Calculated properties

According to PBE, B20 cobalt monosilicide has an enthalpy of formation of -0.6 eV atom⁻¹. When it is measured, the formation enthalpy is -100.5 kJ/mol (cubic). At the PBE level, monoclinic GaAl2InO6 (Cm, No. 8) shows an enthalpy of formation of -2.2 eV atom⁻¹. According to vdW-DF-C09, monoclinic zirconium titanate (ZrTiO4) (P21, No. 4) (remark: doubtful: it includes the strain energy of another functional's geometry) has an enthalpy of formation of -3.5 eV atom⁻¹. Experiment gives ZrTiO4 (Pbcn) a formation enthalpy of -2024.1 kJ/mol (298 K). According to PET-MAD-S 1.6 (machine-learned potential), rhombohedral In2Al3As4Sb (R3m, No. 160) has an enthalpy of formation of -0.4 eV atom⁻¹. According to PET-MAD-S 1.6 (machine-learned potential), Ga2AlNAs2 (I-4m2) has an enthalpy of formation of -0.3 eV atom⁻¹. At the LDA level, a 2D form of monoclinic WMoS2Te2 (Cm, No. 8) (1 monolayer) (remark: doubtful: it includes the strain energy of another functional's geometry) shows an enthalpy of formation of -0.6 eV atom⁻¹. At the PBE level, IrRuRh3NiAl6 (Fmmm) shows an enthalpy of formation of -0.9 eV atom⁻¹. According to LDA, BiSb3Se2Te4 (Cm) (remark: doubtful: it includes the strain energy of another functional's geometry) has an enthalpy of formation of -0.2 eV atom⁻¹. According to WC, SnPb2Se2Te (Immm) (remark: doubtful: it includes the strain energy of another functional's geometry) has an enthalpy of formation of -0.5 eV atom⁻¹. According to PBE+D3, Na3CuI4 (P-43m) has an enthalpy of formation of -1.1 eV atom⁻¹. At the PBEsol level, Ta2WMoSi8 (Cmm2) shows an enthalpy of formation of -0.5 eV atom⁻¹. According to r2SCAN, monoclinic ScInN2 (P2/m, No. 10) (remark: doubtful: it includes the strain energy of another functional's geometry) has an enthalpy of formation of -1.0 eV atom⁻¹. At the revPBE level, monoclinic HfZrN2 (C2/m, No. 12) (remark: doubtful: it includes the strain energy of another functional's geometry) shows an enthalpy of formation of -1.8 eV atom⁻¹. According to SevenNet-0 (machine-learned potential), NbSe2 (R-3m) (remark: doubtful: it includes the strain energy of another functional's geometry) has an enthalpy of formation of -0.8 eV atom⁻¹. According to PBE, orthorhombic ZrHfGeSiO8 (Pmmm, No. 47) has an enthalpy of formation of -2.6 eV atom⁻¹. According to PBE, SmCd (Pm-3m) has an enthalpy of formation of -0.4 eV atom⁻¹.